First-principles data

Task: estimate the r²SCAN, from the Fermi surface result for tetragonal Tb2TiAl9 [P4/mmm].
Answer: mean plasma energy ħω_p 4.89 eV

Task: estimate the r²SCAN, from the Fermi surface result for Al<sub>4</sub>Fe<sub>3</sub>Mn [#139].
Answer: mean plasma energy ħω_p 3.34 eV

Task: estimate the r²SCAN, from the Fermi surface result for B2 CuSc.
Answer: mean plasma energy ħω_p 5.60 eV

Q: What does r²SCAN, from the Fermi surface give for AlMnDy [#74]?
A: The mean plasma energy ħω_p is 3.69 eV.

Q: What does r²SCAN, from the Fermi surface give for Al<sub>6</sub>Cu<sub>3</sub>Fe [#156]?
A: The mean plasma energy ħω_p is 3.50 eV.

Q: What does r²SCAN, from the Fermi surface give for CuPt<sub>2</sub>Er [#123]?
A: The mean plasma energy ħω_p is 3.81 eV.

Task: estimate the r²SCAN, from the Fermi surface result for Ni<sub>5</sub>Co<sub>5</sub>Fe<sub>2</sub> [#12].
Answer: mean plasma energy ħω_p 6.05 eV

Q: What does r²SCAN, from the Fermi surface give for Al<sub>8</sub>Mn<sub>4</sub>Zr [#139]?
A: The mean plasma energy ħω_p is 3.39 eV.

Q: What does r²SCAN, from the Fermi surface give for Fe3Co7 [C2/m]?
A: The mean plasma energy ħω_p is 7.13 eV.

Task: estimate the r²SCAN, from the Fermi surface result for CuPrSi [#194].
Answer: mean plasma energy ħω_p 2.86 eV

Task: estimate the r²SCAN, from the Fermi surface result for YCo9Si4 [I4/mcm].
Answer: mean plasma energy ħω_p 2.43 eV

Q: What does r²SCAN, from the Fermi surface give for AlCo<sub>3</sub>Si<sub>5</sub> [#44]?
A: The mean plasma energy ħω_p is 5.89 eV.

Q: What does r²SCAN, from the Fermi surface give for GaRh<sub>5</sub>Ta<sub>2</sub> [#55]?
A: The mean plasma energy ħω_p is 1.70 eV.

Q: What does r²SCAN, from the Fermi surface give for AlGaFe [#47]?
A: The mean plasma energy ħω_p is 1.89 eV.

Q: What does r²SCAN, from the Fermi surface give for Ni<sub>4</sub>Sc<sub>3</sub>Y [#166]?
A: The mean plasma energy ħω_p is 4.65 eV.

Task: estimate the r²SCAN, from the Fermi surface result for Ni<sub>9</sub>Mn<sub>2</sub>W [#123].
Answer: mean plasma energy ħω_p 2.50 eV

Task: estimate the r²SCAN, from the Fermi surface result for Al<sub>5</sub>Ni [#140].
Answer: mean plasma energy ħω_p 4.47 eV

Q: What does r²SCAN, from the Fermi surface give for Al<sub>7</sub>Zn<sub>5</sub> [#25]?
A: The mean plasma energy ħω_p is 9.22 eV.

Task: estimate the r²SCAN, from the Fermi surface result for ZnRh<sub>2</sub>La<sub>2</sub> [#15].
Answer: mean plasma energy ħω_p 2.60 eV

Q: What does r²SCAN, from the Fermi surface give for Al<sub>4</sub>Cu<sub>3</sub>Co [#123]?
A: The mean plasma energy ħω_p is 5.13 eV.

Q: What does r²SCAN, from the Fermi surface give for Ir<sub>3</sub>Ge<sub>2</sub> [#63]?
A: The mean plasma energy ħω_p is 3.64 eV.

Task: estimate the r²SCAN, from the Fermi surface result for Rh<sub>5</sub>Si<sub>3</sub> [#55].
Answer: mean plasma energy ħω_p 2.75 eV

Q: What does r²SCAN, from the Fermi surface give for HfIrSn [P-62m]?
A: The mean plasma energy ħω_p is 2.97 eV.

Q: What does r²SCAN, from the Fermi surface give for Rh<sub>12</sub>Ca<sub>2</sub>Si<sub>7</sub> [#174]?
A: The mean plasma energy ħω_p is 1.96 eV.